First-principles data

Crystal; Symmetry; Functional; Remark; Energy of mixing from HfTi2Nb3N6 and HfTi2Nb3C6 in the C2/m structure [meV/atom]
monoclinic C5 Hf1 N1 Nb3 Ti2; Cm; GGA-PBEsol; doubtful: the cell and its end members may not have kept one structure; -22.64